DFT results

crystal  system  functional  remark  result
Si(CH3)2(CHCH2)(a) → Si(CH3)2(a) + CH2CH(a), θ-CuAl2(001), Al termination  -  harmonic transition-state theory on rev-vdW-DF2  this method missed its lab check on barriers  log10 of the forward rate constant in s⁻¹ (200 °C) 5.0; log10 of the forward rate constant in s⁻¹ (300 °C) 6.5; log10 of the forward rate constant in s⁻¹ (400 °C) 7.5; log10 of the backward rate constant in s⁻¹ (300 °C, per site at unit coverages) 3.5
splitting of adsorbed CH into adsorbed carbon and adsorbed H on Al-terminated Al3Ta(110)  -  harmonic transition-state theory on r²SCAN+rVV10//rev-vdW-DF2  the same calculation in rev-vdW-DF2 missed its lab check on barriers  log10 of the forward rate constant in s⁻¹ (200 °C) -5.7; log10 of the forward rate constant in s⁻¹ (300 °C) -2.3; log10 of the forward rate constant in s⁻¹ (400 °C) 0.0; log10 of the backward rate constant in s⁻¹ (300 °C, per site at unit coverages) 8.0
conversion of surface-bound AlH3Cl and WO2Cl into surface-bound WHO2Cl and AlH2Cl on W(110)  -  harmonic transition-state theory on rev-vdW-DF2  this method missed its lab check on barriers  log10 of the forward rate constant in s⁻¹ (200 °C, per site at unit coverages) 7.0; log10 of the forward rate constant in s⁻¹ (300 °C, per site at unit coverages) 7.9; log10 of the forward rate constant in s⁻¹ (400 °C, per site at unit coverages) 8.5; log10 of the backward rate constant in s⁻¹ (300 °C, per site at unit coverages) 10.2
reaction Ni(CH3N(CH3)CH2C(CH3)O)* → Ni* + CH3N(CH3)CH2C(CH3)O* on Ni/Si-terminated NiSi(111)  -  harmonic transition-state theory on r²SCAN+rVV10//rev-vdW-DF2  the same calculation in rev-vdW-DF2 missed its lab check on barriers; the barrier may be too low, as DFT didn't follow the whole path  log10 of the forward rate constant in s⁻¹ (200 °C) 5.2; log10 of the forward rate constant in s⁻¹ (300 °C) 6.6; log10 of the forward rate constant in s⁻¹ (400 °C) 7.5; log10 of the backward rate constant in s⁻¹ (300 °C, per site at unit coverages) 3.1
bond scission in Mo(HI)(NH)I3* to give Mo(NH)I3* and HI* on a β-Mo2N(001) slab terminated by Mo and N atoms  -  harmonic transition-state theory on optB88-vdW//rev-vdW-DF2  the same calculation in rev-vdW-DF2 missed its lab check on barriers; the program warned about an electronic state; only an estimate, as no saddle converged  log10 of the forward rate constant in s⁻¹ (200 °C) 10.4; log10 of the forward rate constant in s⁻¹ (300 °C) 10.7; log10 of the forward rate constant in s⁻¹ (400 °C) 10.9; log10 of the backward rate constant in s⁻¹ (300 °C, per site at unit coverages) 7.3
the reaction Ru(cyclo[C(CHCH3)CHCHCHCHCH])* → Ru* + cyclo[C(CHCH3)CHCHCHCHCH]* on Ru(0001)  -  harmonic transition-state theory on optB88-vdW//rev-vdW-DF2  the same calculation in rev-vdW-DF2 missed its lab check on barriers  log10 of the forward rate constant in s⁻¹ (200 °C) 8.7; log10 of the forward rate constant in s⁻¹ (300 °C) 9.3; log10 of the forward rate constant in s⁻¹ (400 °C) 9.8; log10 of the backward rate constant in s⁻¹ (300 °C, per site at unit coverages) 5.9
*SiHBr3 → *SiHBr2 + *Br over Mo(110)  -  harmonic transition-state theory on rev-vdW-DF2  this method missed its lab check on barriers; it probably has a faster way to split  log10 of the forward rate constant in s⁻¹ (200 °C) 12.6; log10 of the forward rate constant in s⁻¹ (300 °C) 12.6; log10 of the forward rate constant in s⁻¹ (400 °C) 12.6; log10 of the backward rate constant in s⁻¹ (300 °C, per site at unit coverages) -10.2; log10 of the reaction probability per collision from the gas (300 °C) 0.0
SiH4(a) → SiH3(a) + H(a) on the Rh(111) surface with a preadsorbed silicon density of 9.9 atoms/nm²  surface cell area 1.01 nm²  harmonic transition-state theory on r²SCAN+rVV10//rev-vdW-DF2  the same calculation in rev-vdW-DF2 missed its lab check on clean surfaces' barriers; the slab's lower magnetic state isn't used  log10 of the forward rate constant in s⁻¹ (200 °C) 9.8; log10 of the forward rate constant in s⁻¹ (300 °C) 10.1; log10 of the forward rate constant in s⁻¹ (400 °C) 10.3; log10 of the backward rate constant in s⁻¹ (300 °C, per site at unit coverages) -0.3; log10 of the reaction probability per collision from the gas (300 °C) -1.6
*CH3NC(CH3)NC → *CH2NC(CH3)NC + *H over Ni(111)  -  harmonic transition-state theory on optB88-vdW//rev-vdW-DF2  the same calculation in rev-vdW-DF2 missed its lab check on barriers  log10 of the forward rate constant in s⁻¹ (200 °C) 4.6; log10 of the forward rate constant in s⁻¹ (300 °C) 6.0; log10 of the forward rate constant in s⁻¹ (400 °C) 6.9; log10 of the backward rate constant in s⁻¹ (300 °C, per site at unit coverages) 6.5
dissociation of SiBrCl2* into SiCl2* and Br* on Si-terminated hexagonal MoSi2(10-11)  -  harmonic transition-state theory on RPBE//rev-vdW-DF2  the surface itself rearranges  log10 of the forward rate constant in s⁻¹ (200 °C) 9.3; log10 of the forward rate constant in s⁻¹ (300 °C) 9.9; log10 of the forward rate constant in s⁻¹ (400 °C) 10.3; log10 of the backward rate constant in s⁻¹ (300 °C, per site at unit coverages) 4.2
conversion of adsorbed Ir(CH2CHCH2)3 and adsorbed oxygen into adsorbed Ir(CH2CHCH2)2 and adsorbed CH2CH(CH2)O on Ir(211)  -  harmonic transition-state theory on rev-vdW-DF2  this method missed its lab check on barriers; the path may rise further; a much lower path may exist; only an estimate, as no saddle converged; further bonds break past the saddle  log10 of the forward rate constant in s⁻¹ (200 °C, per site at unit coverages) -44.7; log10 of the forward rate constant in s⁻¹ (300 °C, per site at unit coverages) -34.2; log10 of the forward rate constant in s⁻¹ (400 °C, per site at unit coverages) -26.8; log10 of the backward rate constant in s⁻¹ (300 °C, per site at unit coverages) -33.9
PF3* dissociation to PF2* + F* on the CoAl(110) surface exposing both Al and Co  -  harmonic transition-state theory on rev-vdW-DF2  this method missed its lab check on barriers  log10 of the forward rate constant in s⁻¹ (200 °C) 4.8; log10 of the forward rate constant in s⁻¹ (300 °C) 6.3; log10 of the forward rate constant in s⁻¹ (400 °C) 7.4; log10 of the backward rate constant in s⁻¹ (300 °C, per site at unit coverages) 2.3; log10 of the reaction probability per collision from the gas (300 °C) 0.0